Crystal; System; Functional; Remark; Result
electron-induced dipolar dissociation of gaseous NiOI into I⁻ and NiO⁺; -; r2SCAN-D4//ωB97X-D3(BJ); not checked against measurements; minimum energy thermochemically required for the reaction at 0 K 8.84 eV
Si_ad on Lu/Si-terminated LuSi(001) (CrB prototype); ideal cut; r2SCAN + transition-state theory with r2SCAN vibrations; "this method missed its lab check on pure metals' adatoms; this ideal face wouldn't be stable in equilibrium"; log10[Dd (cm²/s)] across [100] at T = 300 °C -17.7
gas-phase reaction GaBr3(SMe2) → GaBr3 + Me2S; -; PBE0-D3(BJ); this method missed its lab check; "ΔH_diss(298 K) of the bond 110.7 kJ/mol; reaction entropy at 298 K and 1 bar 158 J/(mol K)"
2H-MoSe2 (P63/mmc) with 12.5% of the Mo atoms replaced by Re (2.0×10²¹ cm⁻³); bulk layered crystal, periodic array of neutral dopants, at the undoped r2SCAN+rVV10 lattice, no spin-orbit coupling; r2SCAN on r2SCAN+rVV10 geometries; "not checked against measurements; the sampled k-points may miss some valleys"; EF − EC (undoped host with the same number of electrons in jellium) 0.240 eV
amorphous carbon-doped silicon oxide (SiCOH) with a methyl/Si molar ratio of one third (represented by Si30C10O55H30); reaction Si-CH3 + NH3 → Si-NH2 + CH4 of one molecule with one Si-CH3 bond, at one 1.83 Å bond picked as typical, with the attacked Si bonded to 3 O and 1 C, and the leaving C to 3 H and 1 Si at angles of 110°, 111° and 111° to the bond, with the molecule beside it, before it reacts; r2SCAN+rVV10; the glass is a bond-switching model; "Bader atomic charge Q of the attacked silicon centre 3.15 e; Bader charge of the leaving carbon -0.81 e; net Bader charge on the reacting molecule's N -1.19 e; q_Bader(transferred H) 0.39 e"
fluorinated monoclinic ZrO2(-111), with 18.0 F per nm²; reaction Zr(NH3)* + NH3(g) → Zr(NH3)2* at a top Zr atom (originally bonded to already come out onto the surface, 6.4 Å from its site, and has 6 F), in a rebuilt form of the surface, 1.33 nm² cell; r2SCAN+rVV10; "not checked against measurements; includes a rearrangement of the surface; the surface has many rebuilt forms, and lower ones may exist; the surface is metastable, as it has a lower form"; energy change on ligand uptake -1.44 eV
aniline adsorbed on Si(100)-(2×1), with one H on each dimer atom; coverage 0.85 per nm², intact; r2SCAN+rVV10; -; "slab deformation energy 0.01 eV; energy cost of distorting the adsorbate from its free geometry to its adsorbed geometry 0.01 eV; adsorbate-slab interaction energy, excluding deformation energies -0.40 eV; nonlocal dispersion contribution to the adsorption energy -0.25 eV"
AlH(CH3)2F* → AlH(CH3)2* + F* on the Al-terminated Al3Ta(110) surface; -; optB88-vdW//rev-vdW-DF2; this method puts whole depositions too far uphill; ΔrE for separately adsorbed species 0.36 eV